crystal; symmetry; theory; reciprocal of the direction-averaged inverse hole effective mass [m_e]
CuSiAsS; R3m, rhombohedral; TASK; 0.472